DFT (r2SCAN) predicts that an O atom (bonded to 1 In and 3 Zn; 2.56 Å from the defect) at interstitial H (charge +1; as a hydroxyl; nearest metals Zn at 2.4 Å, In at 2.5 Å, Zn at 2.6 Å, In at 2.7 Å and Zn at 2.7 Å) in amorphous oxide of In and Zn in the atomic ratio 1:1 (remark: such values missed their lab check; a learned potential made the glass; includes a lasting rearrangement of the glass) has a C_Q (e²qQ/h) of ¹⁷O of -2.65 MHz and a quadrupolar asymmetry of 0.30. RPBE//rev-vdW-DF2 predicts that the reaction 3 Mo(PF3)6(g) + 2 SiH2Cl2(g) → Mo3Si(s) + SiCl4(g) + 18 PF3(g) + 2 H2(g) (remark: this method missed its lab check, putting depositions too far uphill) has an electronic energy change of the reaction, ΔE of 4.39 eV, a free energy of reaction, ΔGr, at 200 °C and a partial pressure of 1 bar for each gas of -9.15 eV, a free energy of reaction, ΔGr, at 300 °C and a partial pressure of 1 bar for each gas of -11.69 eV and a free energy of reaction, ΔGr, at 400 °C and a partial pressure of 1 bar for each gas of -14.18 eV. r2SCAN+rVV10 gives the reaction Ca-O + H2O → Ca-OH + H-O of one molecule with one Ca-O bond in CaMgSi2O6 (amorphous) (one representative scissile bond (2.27 Å), attacked Ca centre bound to 6 O, leaving-group O bound to 1 Si and 2 Ca at 117° and 135° to the scissile bond) (remark: not checked against measurements; a learned potential made the glass; other bonds change too; the search is unsure in glasses with a metal) an energy of the unreacted molecule adjacent to the bond vs. the isolated molecule and guest-free glass of -0.74 eV. hybrid DFT (HSE06) predicts that H_{i} in 4H-SiC (using elemental reference phases for the atomic chemical potentials) (remark: a lower state may be missing; not checked against measurements) has a defect formation enthalpy with the Fermi energy at midgap of 2.22 eV, a lowest-formation-energy charge state at midgap of 1 e, an E_form at the VBM (q = +1) of 0.65 eV and an E_form at the VBM (q = -1) of 4.19 eV. RPBE//rev-vdW-DF2 predicts that the reaction BO* → B* + O* on Al/Rh-terminated RhAl(110) (remark: not checked against measurements) has a reaction energy for separately adsorbed reactants and products of 1.29 eV. r2SCAN+rVV10 gives the reaction Li(C2H5)* → Li vacancy + Li(C2H5)(g) at a top Li atom (originally bonded to 5 F) on LiF surface with (100) orientation (1.18 nm² surface cell) (remark: not checked against measurements) an energy change on desorption of the etch product of 3.17 eV. r2SCAN+rVV10 gives a surface Al atom (bonded to 3 N and 2 F; 1.7 Å below the adsorbate-free surface's top heavy atom) beside reacted SiCl4 (split into Cl3Si (on F) and Cl (on Al)) on AlN (0001) face with adsorbed fluorine (F/top-layer Al atomic ratio = 0.75) (at a coverage of 1.00/nm²) (remark: the slab has an unscreened polarization field; other products may be lower) a shortest Al–N bond length of 1.88 Å, a largest bonded Al–N distance of 1.95 Å, a shortest Al–F bond length of 1.88 Å and a largest bonded Al–F distance of 2.16 Å. harmonic transition-state theory on RPBE//rev-vdW-DF2 gives the reaction Ni(CH3N(CH3)CH2CHN(CH3)CH3)Cl2* → NiCl2* + CH3N(CH3)CH2CHN(CH3)CH3* on Ni-terminated δ-Ni2Si(100) (axes b < a < c) (remark: the barrier may be far too high, as the path may not begin at the reactant's lowest pose) a log₁₀ of the forward rate constant kf (s⁻¹) at 200 °C of 9.0, a log₁₀ of the forward rate constant kf (s⁻¹) at 300 °C of 9.6, a log₁₀ of the forward rate constant kf (s⁻¹) at 400 °C of 10.0 and a log10 of the reverse reaction rate per site in s⁻¹ at unit coverages and 300 °C of 3.8. a collision-limit estimate on ωB97M-V//PBE0-D3(BJ) predicts that the gas-phase reaction FeCpI(CO)2 → FeCp(CO)2 + I (remark: not checked against measurements; unsure, as CCSD(T) disagrees) has a log10 of an upper bound on the high-pressure rate constant in s⁻¹ at 200 °C of -3.6, a log10 of an upper bound on the high-pressure rate constant in s⁻¹ at 300 °C of 0.0 and a log10 of an upper bound on the high-pressure rate constant in s⁻¹ at 400 °C of 2.6. HSE06 on r2SCAN geometries gives a Zn atom (bonded to 4 O at 1.92 to 2.02 Å) in amorphous In-Ga-Zn-O (In:Ga:Zn = 3:1:2) (sample 2, generated by quenching, no defect introduced) (remark: such values missed their lab check; a learned potential made the glass) a QCC C_Q for Zn-67 of 11.4 MHz. DFT (r2SCAN) gives a Si dangling bond (backed by three Si, a model of the Pb1 centre) with added S near the interface of SiO2 on Si(001) (0.7 Å into the Si from interface 2) (remark: one site in one model; a lower structure may be missing; the passivant also bonds to other atoms; the same calculation in HSE06 missed its lab check) a (+1/0) charge transition level above the Si VBM of 0.01 eV and a (0/-1) charge transition level above the Si VBM of 0.35 eV. optB88-vdW//r2SCAN+rVV10 predicts that the reaction C2H3O2* + H2O → AcOH + OH* at a full inhibitor layer of acetic acid (bound by AcOH → C2H3O2* + ½ H2; 7.4 per nm²) on bare W(110) (1.48 nm² cell) (remark: r2SCAN+rVV10 missed its lab check on layers' densities and losses) has a ΔE, separated reactants → adsorbed products of 1.00 eV, an overall reaction energy, separated reactants to separated products of 1.14 eV, a net reaction energy with reactants and products at infinite separation and the surface annealed of 0.64 eV and an E_des of the gaseous product of 0.15 eV. HSE06 + Boltzmann transport with a constant mean free path gives Pt3Bi2S2 in I213 (r2SCAN structure) (remark: not checked against measurements) a transverse Lorentz-force magnetoresistance Δρ/ρ (mean over three axes, B × MFP = 100 T nm) of 1.3 %, a transverse Lorentz-force magnetoresistance Δρ/ρ (mean over three axes, B × MFP = 1000 T nm) of 50 %, a longitudinal orbital magnetoresistance Δρ/ρ at Bℓ = 100 T nm, averaged over three axes of 0.69 % and a longitudinal orbital magnetoresistance Δρ/ρ at Bℓ = 1000 T nm, averaged over three axes of 24 %. r2SCAN-D4//ωB97X-D3(BJ) gives the gas-phase dissociation Si(iPr)Cl2 → SiCl2 + iPr (remark: not checked against measurements) an energy required to break the bond at T = 0 K of 1.79 eV. HSE06-D3(BJ)//r2SCAN+rVV10 predicts that the reaction Al(acac)* + 2 F* → Al vacancy + AlF2(acac)(g) at a top Al atom (originally bonded to 3 O and 3 F) on fluorine-passivated α-Al2O3(0001) with 15.3 fluorine atoms per nm² (1.37 nm² surface cell) (remark: not checked against measurements) has an energy change on desorption of the etch product of 2.00 eV. r2SCAN+rVV10 gives polar orthorhombic (Pca21) Hf0.5Zr0.5O2 with Ca on 3.12% of the cation sites and compensating vacancies on 1.56% of the O sites ((001) film at 0% biaxial strain, one quasi-random Zr16Hf15CaO63 cell, uniform polarization reversal with oxygen crossing the cation planes, through Pbcm) (remark: this method missed its lab check; real films switch at far lower fields) an intrinsic Ec from the steepest slope of the path (forward) of 16.9 MV/cm and an intrinsic Ec from the steepest slope of the path (backward) of 16.9 MV/cm.